Simulation summary

- Hg₂TeI₂ (P2₁2₁2₁, no. 19): HSE06 hybrid DFT calculated band gap E_g 2.31 eV
- Zn2Al3SiAsTe7 (Pm): HSE06 hybrid DFT calculated smallest direct band-gap energy E_g,dir 1.87 eV, mass density 4.80 g/cm3, E_hull (compound itself excluded from the hull) 57 meV/atom
- MgSi₈N₁₀ (C2/m, no. 12): r2SCAN meta-GGA bulk modulus B 66 GPa
- Sn₂SbO₆ (P4₂/mnm, no. 136): r2SCAN+rVV10 mass density 6.72 g/cm3, E_hull (compound itself excluded from the hull) 110 meV/atom, cohesive energy 4.70 eV per atom, DOS at the Fermi level 0.23 per eV per atom
- AlBiBa₂Te₂Se₃ (Pnma, no. 62): r2SCAN meta-GGA shear modulus G 15 GPa, modulus of elasticity 37 GPa
- Al₃Ag₂Pr (P6/mmm, no. 191): phonons alone in r2SCAN, at 300 K electronic mean free path ℓ at room temperature calculated with r²SCAN 12.3 nm
- ordered Ba₀.₅Ca₀.₅Hg₂ (P6/mmm, no. 191), spin-orbit: if heavy: Eliashberg theory (on r2SCAN's linear response, with PBEsol's spin-orbit correction) r2SCAN superconducting coherence length in the clean limit, including any spin-orbit correction 251 nm, spread of the SC gap Δ(k) over the FS (r2SCAN, incl. any SOC correction) 73 %, λ × mean-squared phonon energy from r2SCAN (SOC correction included, if any) 39 meV²
- ZnHgCuAgBr₆ (P222₁, no. 17): DD-r2SCANH with spin-orbit coupling DD-r²SCANH direct–fundamental gap difference E_g,dir − E_g 0.00 eV
- MgGa2Se2S2 (C2): HSE06 hybrid DFT calculated smallest direct band-gap energy E_g,dir 3.31 eV, calculated band gap with SOC 3.24 eV
- Mg₁₈Se₅S₁₃ (R3m, no. 160), temperature: 300: Boltzmann equation in PET-MAD, on a structure that the potential relaxed and DFT didn't proportion of heat-carrying phonon scattering due to 4-phonon interactions at room temperature (Peierls-Boltzmann equation, machine-learning force field) 8.6 %, phonon MFP at 50% of cumulative κ_L at room temperature from the Boltzmann transport equation with an MLIP 147.1 nm, κ_L along a at room temperature (MLIP, BTE) 8.99 W/m-K, κ_lat along the b axis at room temperature from the phonon Boltzmann equation with a machine-learned potential 8.99 W/m-K, c-axis κ_lat at room temperature from Boltzmann transport with a machine-learned force field 9.71 W/m-K
- Ni2Ga3Ge (Pnma): r2SCAN meta-GGA mass density 7.45 g/cm3, E_hull (compound itself excluded from the hull) 54 meV/atom, cohesive energy 3.91 eV per atom, DOS at the Fermi level 0.34 per eV per atom
- Ga₂OF₄ (P1̄, no. 2): the Bethe-Salpeter equation for an X-ray absorption spectrum (on r2SCAN's bands) BSE absorption cross-section at the first O K-edge peak 1.97 Mb
- stalderite (Zn₂CuTlAs₂S₆): r2SCAN meta-GGA total magnetic moment per atom 0.00 μ_B/atom
- HfSi₂O₃N₂ (Pbam, no. 55): r2SCAN meta-GGA bulk modulus B 214 GPa
- Hf₃Mg₂N₄ (R3̄m, no. 166): r2SCAN meta-GGA formation energy -1.52 eV per atom
- PbBi4Nb2O11Te (Pmc21), (100) surface: r2SCAN meta-GGA γ_surf 0.40 J/m2
- ZnSiAs₂ (Pna2₁, no. 33), start: r²SCAN, carriers: holes: G₀W₀@r2SCAN, with spin-orbit coupling where it matters, at 300 K valence-band density of states mass from G₀W₀ 0.42 m_e
- Ti₂PoO₆ (Pnma, no. 62): HSE06 hybrid DFT calculated band gap E_g 3.94 eV
- Al₂CdAuPd₂NbTi₂Li₂ (Imm2, no. 44): B3LYP calculated smallest direct band-gap energy E_g,dir 1.25 eV, calculated band gap with SOC 1.16 eV, mass density 7.14 g/cm3, E_hull (compound itself excluded from the hull) 121 meV/atom
- TiZnO₃ (Ima2, no. 46): r2SCAN meta-GGA formation energy -2.63 eV per atom; vs experiment: TiZnO3 (R-3): formation enthalpy -309.1 kcal/mol (298 K)
- Rh₃Bi₃O₁₁ (P1̄, no. 2): r2SCAN meta-GGA mass density 8.65 g/cm3, E_hull (compound itself excluded from the hull) 163 meV/atom, cohesive energy 4.12 eV per atom, DOS at the Fermi level 0.41 per eV per atom
- Heusler Co2FeSn (Fm-3m), (100) surface: r2SCAN meta-GGA γ_surf 1.67 J/m2
- Al₆Mg₅O₁₄ (P1, no. 1): r2SCAN meta-GGA formation energy -3.14 eV per atom
- ScAsS (Pnma, no. 62), (103)-oriented surface: r2SCAN meta-GGA γ_surf 0.72 J/m2
- ordered GeSe₀.₅S₀.₅ (R3m, no. 160), temperature: 300: r2SCAN+rVV10 c-axis lattice thermal conductivity at room temperature from the Boltzmann transport equation with r2SCAN 1.20 W/m-K
- Ti₂Cr₂O₇ (P1̄, no. 2): r2SCAN+U, with HSE06's ε∞ frequency of the highest optical mode at the Γ point (LO–TO splitting included) 818 1/cm, birefringence in the static limit 1.56
- TcNb₉Hf₂ (Pmm2, no. 25): isotropic Eliashberg theory in PBEsol, with spin-orbit coupling isotropic Eliashberg T_c with SOC 12.4 K
- SiBCP (R3m): r2SCAN+rVV10 mass density 3.09 g/cm3, cohesive energy 5.87 eV per atom
- Ca₂Na (P3̄m1, no. 164): r2SCAN meta-GGA (remark: the magnetic order is undecided) largest site-resolved magnetic moment 0.05 Bohr magnetons, saturation magnetization 0.01 T, spin polarization ratio at the Fermi energy (absolute value) 12 %, energy change from FM to the most stable non-FM ordering 0.0 meV per magnetic atom
- WAs₂ (C2/m, no. 12): r2SCAN meta-GGA average volume per atom 17.0 Å³ per atom
- ZnLa₂BaTe₅ (I4/mcm, no. 140): r2SCAN meta-GGA average volume per atom 33.6 Å³ per atom
- TaLuBa₂O₆ (Fm3̄m, no. 225): PBE0 calculated band gap E_g 5.83 eV